Calculated properties

crystal	symmetry	functional	mean distance from the Mg site to its 4 nearest neighbours [Å]
CdMgW2O8	P2	DFT (PBE)	2.124
SnMgO2	Cm	PBE+D3(BJ)	2.027
Mg5MnSe2Te4	Cm	DFT (PBE)	2.752
CdMg3O4	Cm	DFT (PBE)	2.013
Cd2Mg3Se2Te3	Cm	DFT (r2SCAN)	2.724
Mg5ZnSSe5	Pm	DFT (PBE)	2.571
Cd6MgSeTe6	Cm	DFT (r2SCAN)	2.786